{"formula": "LiAl(TeO3)2", "sg": "No. 156", "xc": "HSE", "theoretical least direct gap [eV]": 5.63}
{"formula": "BaCd3O4", "sg": "No. 121", "xc": "HSE", "theoretical least direct gap [eV]": 1.87}